Formula	Symmetry	System	Method	Remark	Result
(11-20) MgCd2Zn2Se5 surface	R3m, #160	film thickness 8.3 Å	PBEsol	-	E_vac − E_CBM 4.08 eV
Mg6Y2Zr	P6/mmm, #191	neutral Mg-site vacancy (V_Mg), 27 atoms per supercell	MS-B86bl	-	density of electronic states g(E) within roughly 0.4 eV on either side of the Fermi level 0.843 states/eV per atom
HfFePtAl	F-43m, #216	neutral Hf antisite on the Al site (Hf_Al), 32 atoms per supercell, pure elements as reference	HSE06	doubtful: it includes the strain energy of another functional's geometry	formation enthalpy 0.60 eV
Ca2RhIn3	R-3m, #166	-	TASK	-	density of electronic states g(E) within roughly 0.4 eV on either side of the Fermi level 0.439 states/eV per atom
Ca2PtAuN	P4/mmm, #123	neutral N-site vacancy (V_N), 30 atoms per supercell, pure elements as reference	HSE06	doubtful: it includes the strain energy of another functional's geometry	formation enthalpy 0.74 eV
RbSe	P31m	-	ωB97X	-	computed maximum gap around the Fermi energy 6.207 eV; computed energy of the lowest unoccupied state relative to the highest occupied state 6.207 eV
Ni2AuIn	P6mm	(10-10) surface, 14.6 Å film	HSE06	-	work function 4.40 eV
SnGeTe3	-	In on the Ge site (In_Ge) in a sheet, substitution level 1/6	PBEsol	-	substitutional energy 0.03 eV
Y6AsSe5	C2/m, #12	neutral As antisite on the Se site (As_Se) (site 2 of 3), 36 atoms per supercell	r²SCAN	-	mean outward NN displacement Δr around the defect -0.058 Å; largest displacement of a host atom 0.065 Å
Ba2ScZrO6	Fm-3m	Hf substituting for Zr, 1 in 4	r2SCAN+rVV10	-	substitutional energy -0.29 eV
HgZn2S3	R3, #146	neutral Hg-site vacancy (V_Hg) (site 1 of 2), 24 atoms per supercell, pure elements as reference	PET-MAD-S 1.6 (machine-learned potential)	-	formation enthalpy 2.86 eV
Cd2Zn2S3Te	R3m, #160	Cl on the Te site (Cl_Te), substitution level 1/4	r2SCAN+D3(BJ)-ATM+SOC	-	substitutional energy -0.87 eV
(11-20) ScVO3 surface	R-3, #148	film thickness 10.3 Å	r²SCAN	-	E_surf 1.52 J m⁻²
SrCu3O4	Pm-3n, #223	neutral F at an interstitial site (F_i), 32 atoms per supercell	PBEsol	-	density of electronic states g(E) within roughly 0.4 eV on either side of the Fermi level 0.430 states/eV per atom
RhSbS3	P21/m	-	r2SCAN+D3(BJ)	-	unit cell dimension a 6.308 Å; lattice parameter b 3.635 Å; cell length c 8.929 Å; mass per unit volume 5.204 g cm⁻³; mean nearest-neighbor separation 2.426 Å; lattice parameter β (conventional cell) 90.40 degrees
LaYFe2CGe2	Cm, #8	-	r²SCAN	-	density of electronic states g(E) within roughly 0.4 eV on either side of the Fermi level 0.519 states/eV per atom